r²SCAN+SOC gives a neutral Pt antisite on the Zn site (PtZn) (9-fold site) in Sn₂Zn₃Pt₂ (space group P6₃/mmc, no. 194) (42-atom cell, from the pure elements) (remark: doubtful: it includes the strain energy of another functional's geometry) a formation enthalpy of 0.46 eV. r²SCAN+SOC predicts that the (100) surface of Sn3Sb2As (space group I4/mmm) (8.5 Å film) has a N(E) within ~0.2 eV of EF of 0.475 states/eV per atom. hybrid DFT (HSE06) gives the neutral Ga self-interstitial (Gaᵢ) in GaPd₂Sc₂ (space group Immm, no. 71) (30-atom cell, from the pure elements) (remark: doubtful: it includes the strain energy of another functional's geometry) a formation enthalpy of 0.05 eV. DFT (r2SCAN) gives ordered Mo₀.₅W₀.₅Fe₂Pt₃ (space group I4/mmm, no. 139) a N(E) within ~0.4 eV of EF of 0.601 states/eV per atom, a spin polarization around the Fermi energy of -28.31 %, a maximum site-projected spin moment of 3.258 Bohr magnetons and a mixing energy relative to MoFe₂Pt₃ and WFe₂Pt₃ in the P4/mmm structure of -1.655 meV atom⁻¹. hybrid DFT (HSE06) gives Mo at the Cr position (MoCr) (site 2 of 4) in GaCr₈Ta₃ (space group P3m1, no. 156) (1 in 24) (remark: doubtful: it includes the strain energy of another functional's geometry) a substitutional energy of -0.64 eV. hybrid DFT (HSE06) predicts that the Sc₂GeN (101̄0) surface (space group P6₃/mmc, no. 194) (13.9 Å film) has a calculated bandgap energy of 0.00 eV. rev-vdW-DF2 gives Pd at the Ag position (PdAg) in AgTi₂ (space group I4/mmm, no. 139) (1 in 9) a substitutional energy of -1.10 eV. r²SCAN+rVV10 predicts that Ta at the W position (TaW) (site 1 of 4) in ordered WS₀.₂₅Te₁.₇₅ (space group P1, no. 1) (1 in 8) has a calculated max. energy gap near EF of 0.667 eV and a calculated HOMO-LUMO energy gap ΔEHL of 0.000 eV. DFT (PBEsol) predicts that CuNiMg₂ (space group Fm3̄m, no. 225) has a bulk modulus K of 87 GPa. hybrid DFT (HSE06) gives a neutral In antisite on the Mn site (In_Mn) in InMnV₆ (space group Pm3̄, no. 200) (32-atom cell, from the pure elements) (remark: doubtful: it includes the strain energy of another functional's geometry) a formation enthalpy of -1.98 eV. optB88-vdW predicts that OsRuRh8 (space group P2/m) (remark: doubtful: it includes the strain energy of another functional's geometry) has a formation energy from the elements of 0.02 eV/atom. DFT (PBEsol) gives Sn at the Mo position (SnMo) in beta-zinc molybdenum oxide (1 in 4) a substitutional energy of 5.70 eV. r²SCAN+D3(BJ) predicts that a neutral Sc antisite on the Zn site (ScZn) (site 1 of 2) in AlZn₃Sc₄ (space group R3̄m, no. 166) (32-atom cell, from the pure elements) has a formation enthalpy of 2.06 eV. PET-OMat-S (machine-learned potential) gives Zn at the Al position (ZnAl) (site 1 of 2) in Al₃Ba₂ (space group P1̄, no. 2) (1 in 18) a substitutional energy of 0.03 eV. DFT-LDA gives the Sc₂Ge₂Se₅ (010) surface (space group Cm, no. 8) (10.9 Å film) an ionization potential of 5.30 eV. hybrid DFT (HSE06) gives a neutral Zn vacancy defect (VZn) in ZnSc₂Y (space group P4mm, no. 99) (32-atom cell, from the pure elements) (remark: doubtful: it includes the strain energy of another functional's geometry) a formation enthalpy of 1.59 eV. DFT-LDA gives CrMgO₃ (space group R3̄, no. 148) a calculated bandgap energy of 0.00 eV. hybrid DFT (HSE06) predicts that the Cu₂Ru₃TaTi₄ (112̄0) surface (space group R3m, no. 160) (4.3 Å film) has a N(E) within ~0.2 eV of EF of 0.765 states/eV per atom. r²SCAN+D3(BJ) gives AlGa₅P₂As₄ (space group P3m1, no. 156) a calculated max. energy gap near EF of 1.167 eV and a calculated HOMO-LUMO energy gap ΔEHL of 1.167 eV. DFT (PBEsol) predicts that the Ni₂PtCo₄ (112̄0) surface (space group R3m, no. 160) (6.4 Å film) (remark: doubtful: the cell isn't fully relaxed) has a net magnetization of 1.28 μ_B/atom. rVV10 predicts that a neutral Nb vacancy defect (VNb) (site 1 of 2) in WNb₂Se₂Te₄ (space group P3m1, no. 156) (36-atom cell) has a N(E) within ~0.4 eV of EF of 0.530 states/eV per atom. DFT (PBEsol) gives a neutral Zr vacancy defect (VZr) in a sheet of ZrS₂Br₂ (30-atom cell) a CBM depth below vacuum of 5.88 eV. PBEsol+D3(BJ) gives a sheet of AlInS₃ (space group C2/m, no. 12) (2 layers) a CBM depth below vacuum of 5.17 eV. RPA@r²SCAN gives Si₂C₃ (space group Cm, no. 8) a formation energy from the elements of 0.17 eV/atom.